DFT results

Calculations on substitutional Co on a Si site at the C54 TiSi₂(001)/Si-terminated 3C-SiC(111) coincidence interface (one solute atom per 0.59 nm², matched at 3:7 surface cells, rotated by 10.7°, SiC strained by 1.6% and 1%, with a the shortest axis and c the longest) with DFT-r2SCAN (remark: not checked against measurements; an idealized interface, with no sites tried inside the SiC) yield an energy of the solute at its most stable segregation site minus that on a substitutional site in bulk TiSi₂ of -2.53 eV.